Simulation summary

Task: estimate the DFT-HSE06 result for triclinic Cs8Zr4Ti12O35Te in #1.
Answer: calculated min. direct gap 3.25 eV

Measurements on ZnSiP2 (I-42d) find a smallest direct gap of 2.96 eV (298 K) and a density of 3.39 g/cm³ (X-ray).
Q: What does DFT-HSE06 give for ZnSiP2 in Pca21?
A: The calculated min. direct gap is 2.18 eV, the D_calc is 3.38 g/cm^3 and the signed distance to the hull of all other phases (positive above) is -142 meV/atom.

Experiment gives GaTeCl (phase not stated) a density of 4.17 g/cm³.
Task: estimate the HSE06+D3 result for orthorhombic GaTeCl in #29.
Answer: calculated min. direct gap 3.38 eV, calculated SOC-corrected band gap 3.07 eV, D_calc 4.43 g/cm^3 and signed distance to the hull of all other phases (positive above) 25 meV/atom

Q: What does DFT-HSE06 give for rhombohedral Ta2W2O11 in #166?
A: The calculated min. direct gap is 4.33 eV and the calculated SOC-corrected band gap is 4.18 eV.

Q: What does DFT-HSE06 give for tetragonal ordered Mg0.2Cd0.8S in #82?
A: The calculated min. direct gap is 2.59 eV.

Task: estimate the DFT-HSE06 result for tetragonal CrSnSbO6 in #102.
Answer: calculated min. direct gap 3.73 eV

Task: estimate the DFT-HSE06 result for tetragonal MgAlBO4 in #82.
Answer: calculated min. direct gap 7.44 eV

Q: What does DFT-r2SCAN give for tetragonal YAgOTe in #129?
A: The calculated min. direct gap is 1.83 eV.

Q: What does DFT-HSE06 give for monoclinic SrCaU2O8 in #12?
A: The calculated min. direct gap is 3.79 eV.

Q: What does DFT-HSE06 give for monoclinic Sr2Sc2O5 in #12?
A: The calculated min. direct gap is 5.29 eV and the calculated SOC-corrected band gap is 5.26 eV.

Q: What does DFT-HSE06 give for monoclinic LiMg2Zn3Be3ScSe10 in #6?
A: The calculated min. direct gap is 2.54 eV.

Task: estimate the DFT-HSE06 result for trigonal Mg12C15H16Br24 in #143.
Answer: calculated min. direct gap 2.92 eV and calculated SOC-corrected band gap 2.91 eV

Task: estimate the HSE06+D3 result for monoclinic HgIF in #11.
Answer: calculated min. direct gap 1.84 eV, calculated SOC-corrected band gap 1.51 eV, D_calc 7.52 g/cm^3 and signed distance to the hull of all other phases (positive above) 10 meV/atom

Q: What does DFT-r2SCAN give for Sn(PO4)F in C2/c?
A: The calculated min. direct gap is 3.89 eV.

Q: What does DFT-HSE06 give for tetragonal Zn5In4Ga4S17 in #82?
A: The calculated min. direct gap is 2.90 eV and the calculated SOC-corrected band gap is 2.88 eV.

Q: What does HSE06+D3 give for rhombohedral CaIn(OH)S2 in #166?
A: The calculated min. direct gap is 2.97 eV, the calculated SOC-corrected band gap is 2.93 eV, the D_calc is 3.83 g/cm^3 and the signed distance to the hull of all other phases (positive above) is 47 meV/atom.

Q: What does DFT-HSE06 give for triclinic PmCdF5 in #2 (remark: 4f levels left out)?
A: The calculated min. direct gap is 6.26 eV and the calculated SOC-corrected band gap is 6.16 eV.

Task: estimate the DFT-HSE06 result for tetragonal CaCdBe(SeO4)F4 in #119.
Answer: calculated min. direct gap 6.12 eV

Task: estimate the DFT-HSE06 result for tetragonal NaMg2AlTe4 in #121.
Answer: calculated min. direct gap 3.11 eV and calculated SOC-corrected band gap 2.88 eV

Task: estimate the DFT-HSE06 result for orthorhombic MgP2 in #33.
Answer: calculated min. direct gap 2.32 eV

Q: What does DFT-HSE06 give for NaAcS2 in R-3m?
A: The calculated min. direct gap is 3.96 eV and the calculated SOC-corrected band gap is 3.59 eV.

Q: What does DFT-HSE06 give for triclinic Ge3Se5F2 in #2?
A: The calculated min. direct gap is 2.32 eV.

Experiment gives ZnGeAs2 (I-42d) a band gap of 1.15 eV.
Q: What does DFT-HSE06 give for chalcopyrite ZnGeAs2?
A: The calculated min. direct gap is 1.04 eV and the calculated SOC-corrected band gap is 0.95 eV.

Task: estimate the DFT-HSE06 result for Ca9Sb2Te6 in P-31m.
Answer: calculated min. direct gap 1.59 eV